DFT results

| Compound | Symmetry | Theory | Atomic volume [Å³/atom] |
|---|---|---|---|
| C18H24N4O8S2 | P-1 | r²SCAN+rVV10 | 9.3 |
| NiCo2AsO6 | R3 | r²SCAN+U | 9.5 |